Simulation summary

H2 on Ru(0001) with 11.8 preadsorbed F atoms per nm² (A = 1.02 nm²) was studied in rev-vdW-DF2, where its H-H bond length of the adsorbed species equals 0.75 Å.